1. gas-phase dissociation Zr(CF3)(OMe)3⁺ (rearranged) → Zr(OMe)3⁺ + CF3: ωB97M-V//ωB97X-D3(BJ) (remark: not checked against measurements) dissociation energy at 0 K 0.59 eV
2. the gas-phase dissociation SiHMe(OEt)2⁺ → SiHMe(OEt) + OEt⁺ (rearranged): ωB97M-V//ωB97X-D3(BJ) (remark: not checked against measurements) dissociation energy at 0 K 1.97 eV
3. dissociation of gaseous ReF3⁺ into ReF2 and F⁺: ωB97M-V//ωB97X-D3(BJ) (remark: not checked against measurements; unsure, as CCSD(T) disagrees) dissociation energy at 0 K 13.23 eV
4. gas-phase dissociation n-C3F7OCF=CF2⁺ → n-C3F7 + CF2CFO⁺, parent molecule: perfluoro(propyl vinyl ether): ωB97M-V//ωB97X-D3(BJ) (remark: not checked against measurements) dissociation energy at 0 K 2.31 eV
5. gas-phase reaction PI3⁻ → PI2⁻ + I: ωB97M-V//ωB97X-D3(BJ) (remark: not checked against measurements) dissociation energy at 0 K 1.65 eV
6. gas-phase dissociation AlCl2(OiPr)⁻ → AlCl2⁻ + OiPr: ωB97M-V//ωB97X-D3(BJ) (remark: not checked against measurements) dissociation energy at 0 K 3.33 eV
7. gas-phase bond cleavage of the GeCl cation yielding Ge + Cl⁺: ωB97M-V//ωB97X-D3(BJ) (remark: not checked against measurements; an atom's spin-orbit lowering may be too small) dissociation energy at 0 K 9.75 eV
8. OAc elimination from gaseous Ge(OAc)2⁺ yielding Ge(OAc)⁺: ωB97M-V//ωB97X-D3(BJ) (remark: not checked against measurements) dissociation energy at 0 K 2.25 eV
9. gas-phase dissociation InCl2(dmae)⁺ (rearranged) → InCl2⁺ + dmae, dmae: 2-dimethylaminoethoxo: ωB97M-V//ωB97X-D3(BJ) (remark: not checked against measurements) dissociation energy at 0 K 3.50 eV
10. CO elimination from gaseous Mo(CO)5(N2)⁺ yielding Mo(CO)4(N2)⁺: ωB97M-V//ωB97X-D3(BJ) (remark: not checked against measurements; far from the other functionals) dissociation energy at 0 K 1.44 eV
11. the gas-phase dissociation Ru(dmae)⁻ → Ru + dmae⁻, dmae: 2-dimethylaminoethoxo: ωB97M-V//ωB97X-D3(BJ) (remark: not checked against measurements; an atom's spin-orbit lowering may be too small) dissociation energy at 0 K 2.06 eV
12. gas-phase dissociation HfCl3(NEtMe)⁺ → HfCl3 + NEtMe⁺ (rearranged): ωB97M-V//ωB97X-D3(BJ) (remark: not checked against measurements) dissociation energy at 0 K 0.97 eV
13. breakup of free Pt(CO)3(PH3)⁻ (a cluster of weakly interacting fragments) into the Pt(CO)3⁻ anion and neutral PH3: ωB97M-V//ωB97X-D3(BJ) (remark: not checked against measurements) dissociation energy at 0 K 0.17 eV
14. gas-phase reaction PCl4⁻ → PCl3⁻ + Cl: ωB97M-V//ωB97X-D3(BJ) (remark: not checked against measurements) dissociation energy at 0 K 3.38 eV
15. gas-phase dissociation SiF2(NEt2)⁺ → SiF(NEt2)⁺ + F: ωB97M-V//ωB97X-D3(BJ) (remark: not checked against measurements) dissociation energy at 0 K 6.01 eV
16. gas-phase dissociation Ru(OMe)2⁺ → Ru(OMe) + OCH3⁺ (rearranged): ωB97M-V//ωB97X-D3(BJ) (remark: not checked against measurements; a ground state's spin is unsure) dissociation energy at 0 K 2.78 eV
17. gas-phase dissociation MoCl5(SMe2)⁺ → MoCl5⁺ + Me2S: ωB97M-V//ωB97X-D3(BJ) (remark: not checked against measurements; far from the other functionals; a ground state's spin is unsure) dissociation energy at 0 K 1.48 eV
18. gas-phase dissociation BMe(OEt)⁺ → B(OEt) + CH3⁺: ωB97M-V//ωB97X-D3(BJ) (remark: not checked against measurements) dissociation energy at 0 K 6.59 eV
19. gas-phase dissociation RuH2(CO)3⁺ (rearranged) → RuH2(CO)2 + CO⁺: ωB97M-V//ωB97X-D3(BJ) (remark: not checked against measurements) dissociation energy at 0 K 8.03 eV
20. the gas-phase dissociation Si(CF3)3⁺ (rearranged) → Si(CF3)2⁺ (rearranged) + CF3: ωB97M-V//ωB97X-D3(BJ) (remark: not checked against measurements) dissociation energy at 0 K 3.88 eV
21. formation of the B(SiH3)⁻ product ion from gas-phase B(SiH3)2⁻ by SiH3 loss: ωB97M-V//ωB97X-D3(BJ) (remark: not checked against measurements) dissociation energy at 0 K 4.02 eV
22. gas-phase dissociation n-C3F7⁺ → CF3CF2CF⁺ (rearranged) + F, parent molecule: heptafluoropropyl radical: ωB97M-V//ωB97X-D3(BJ) (remark: not checked against measurements) dissociation energy at 0 K 4.77 eV
23. the gas-phase dissociation GaMe3(NCMe)⁻ → GaMe2(NCMe)⁻ (as loosely held pieces) + CH3, NCMe: acetonitrile: ωB97M-V//ωB97X-D3(BJ) (remark: not checked against measurements) dissociation energy at 0 K 2.38 eV
24. loss of H⁻ from gaseous SnHI2⁻ to give SnI2: ωB97M-V//ωB97X-D3(BJ) (remark: not checked against measurements) dissociation energy at 0 K 3.84 eV